compound, space group, functional, result, expt.
CuAlTeSe, P2221, r2SCAN+rVV10, mass density 5.12 g/cm3; signed distance to the hull of all other phases (positive above) 35 meV atom⁻¹; E_coh per atom 3.79 eV atom⁻¹, -
Si2Te3, P-31m, r2SCAN+rVV10, mass density 5.15 g/cm3; signed distance to the hull of all other phases (positive above) 97 meV atom⁻¹; E_coh per atom 3.43 eV atom⁻¹; density of states at the Fermi energy 0.41 per eV per atom, Si2Te3 (P-31c): density = 4.39 g/cm³
ErLi₅O₄, "P2/c, no. 13", r²SCAN, mass density 4.66 g/cm3; signed distance to the hull of all other phases (positive above) 32 meV atom⁻¹, -
NaTa3Ir3CuSnGeSb2, R3m, r²SCAN, mass density 11.05 g/cm3; signed distance to the hull of all other phases (positive above) 96 meV atom⁻¹; E_coh per atom 5.63 eV atom⁻¹; density of states at the Fermi energy 0.21 per eV per atom, -
BiSrLi, "Pnma, no. 62", r²SCAN, mass density 5.79 g/cm3; signed distance to the hull of all other phases (positive above) -77 meV atom⁻¹; E_coh per atom 2.89 eV atom⁻¹, -
pyrite-type cadmium peroxide, -, r²SCAN, mass density 6.40 g/cm3; signed distance to the hull of all other phases (positive above) 177 meV atom⁻¹; E_coh per atom 2.92 eV atom⁻¹, -
Rb2ZrAs2, P42/mcm, r2SCAN+rVV10, mass density 3.79 g/cm3; signed distance to the hull of all other phases (positive above) 83 meV atom⁻¹; E_coh per atom 3.52 eV atom⁻¹, -
alpha-sodium aluminate, -, r²SCAN, mass density 3.63 g/cm3; signed distance to the hull of all other phases (positive above) 28 meV atom⁻¹; E_coh per atom 5.37 eV atom⁻¹, "density = 3.61 g/cm³ (α-NaFeO2 type, high-pressure form, synthesised at 110 kbar and 900 C)"
RbCu3O2, P-3m1, r²SCAN, mass density 4.38 g/cm3; signed distance to the hull of all other phases (positive above) 11 meV atom⁻¹; E_coh per atom 3.80 eV atom⁻¹, -
V6PdBe, Pm-3, r²SCAN, mass density 6.69 g/cm3; signed distance to the hull of all other phases (positive above) 63 meV atom⁻¹; E_coh per atom 4.58 eV atom⁻¹; density of states at the Fermi energy 1.08 per eV per atom, -
magnesium cobalt sulfide, "Fd3̄m, no. 227", r²SCAN, mass density 3.87 g/cm3; signed distance to the hull of all other phases (positive above) 71 meV atom⁻¹; E_coh per atom 4.06 eV atom⁻¹, -
Cr₂PtNiO₆, "R3, no. 146", r2SCAN+U, mass density 7.45 g/cm3; signed distance to the hull of all other phases (positive above) 19 meV atom⁻¹, -